First-principles data

The nitrogen-nitrogen pair (NO–NO) in cubic yttrium oxide [#206] (charge +2, spin 1, about C2 symmetry, nucleus: O with 4 Y at 2.17 to 2.36 Å, 4.66 Å from the atom with the most spin, mean of 2 alike) was studied in PBEsol on HSE06 geometries, where its ¹⁷O hyperfine coupling (A_xx + A_yy + A_zz)/3 equals -1.25 MHz, its A_dip(¹⁷O) (A∥ = A_iso + 2A_dip) equals -0.52 MHz, its nuclear quadrupole coupling constant of ¹⁷O equals -0.76 MHz and its spin-up minus spin-down electron count in the atom's Voronoi cell equals 0.007 electrons. The band of the bend of GeH bonded to three Ge (4 modes per cell) beside the reacting site before the step Si2H6(g) → Si2H5* + H* (at two bonded surface atoms (bare Ge and bare Ge)) on otherwise H-covered Ge(110) (1.4 nm² cell) was studied in DFT (PBEsol), where its harmonic vibrational frequency (intensity-weighted average) equals 543 cm⁻¹. The band of the Si-O stretch of OH bonded to Si (mixed with the bend of OH bonded to Si; motion of the slab's own bonds; the higher in wavenumber of 2 such; one mode per cell) at the reacting site before the step O-H* + Hf(NMe2)4 → O-Hf(NMe2)3* + HNMe2 on Si₀.₅Ge₀.₅(100) decorated with OH on each dimer's Si atom and H on its Ge atom, zigzag along the row (cell covering 1.2 square nanometres) was studied in DFT (PBEsol) (remark: one random arrangement of the alloy), where its harmonic frequency equals 856 cm⁻¹. The etch step *Ti + *I → TiI(g) (the Ti is an adatom, and takes I from the terrace) on Ti(0001) with a terrace I density of 0.8 per nm² (simulation cell with a 1.19 nm² cross-section parallel to the surface) was studied in RPBE//r²SCAN+rVV10 (remark: not checked against measurements; its electronic state is in doubt; r2SCAN+rVV10's magnetism here may be an artefact), where its ΔE_rxn before desorption of the products equals -0.09 eV. A boron dopant on an oxygen site (BO) in rhombohedral lanthanum aluminate (Δμ_i = 0 for all elements, relative to the elemental phases) was studied in r²SCAN with HSE06 band edges (remark: an unsure finite-size correction; not checked against measurements), where its energy of defect formation with the Fermi level at the gap centre equals 7.11 eV and its thermodynamically stable charge state at E_F = E_VBM + E_g/2 equals 5 e. Within HSE06 on r²SCAN geometries, a Ga atom (bonded to 4 O; to 5 O without the defect; 2.32 Å from the defect) at an O vacancy with one H 2.4 Å away (charge -1; as H on metal; the missing O was bonded to 1 In, 1 Ga and 2 Zn; the metals nearest to the vacant site are In at 1.7 Å, In at 1.9 Å, Ga at 2.5 Å, In at 2.5 Å and In at 3.4 Å) in amorphous In-Ga-Zn oxide (In:Ga:Zn = 3:2:1) (remark: such values missed their lab check; a learned potential made the glass; it may ionize in a larger cell; metals trap two of the electrons, and in HSE06 such forms are almost never as stable as charge +1) is found to have a ⁷¹Ga quadrupolar coupling constant C_Q of -22.9 MHz. the abstraction reaction RhH(CO)₄ + NH₂ → Rh(CO)₄ + NH₃ in the gas phase was studied in r²SCAN-D4//ωB97X-D3(BJ) (remark: the same calculation in ωB97M-V missed its lab check on transition metals' reaction enthalpies), where its enthalpy change of the reaction at 298 K equals -151.5 kJ/mol. Pt(CH2CHCH2)2 adsorbed on Si-terminated PtSi(011) (axes b < a < c) precovered with 3.8 N(CH3)2 per nm² (1.58 nm² cell) was studied in rev-vdW-DF2, where its smallest bond length between Pt of the adsorbate and Si of the surface equals 2.35 Å, its d_min(Pt_ads-Pt_surf) equals 2.70 Å, its smallest bond length between C of the adsorbate and Si of the surface equals 1.91 Å, its maximum Pt-C bond length within the adsorbate equals 2.33 Å and its largest C-C bond length inside the adsorbate equals 1.49 Å.